Simulation summary

Formula & Space group & Case & Theory & Atomic volume [A^3/atom] \\
\hline
trigonal Ag$_8$NaK$_3$ & P3m1, trigonal & - & PBE & 24.2 \\
tetragonal VHf$_2$AlO$_8$ & I$\bar{4}$, tetragonal & +3.6% biaxial strain in the (001) plane & PET-OMat-S (machine-learned potential) & 10.9 \\